{"formula": "beta-LiAl", "sg": "Fd-3m", "case": "-1.5% biaxial strain in the (001) plane", "xc": "revPBE", "remark": "without LO-TO splitting", "highest optical phonon frequency at Γ [1/cm]": 389}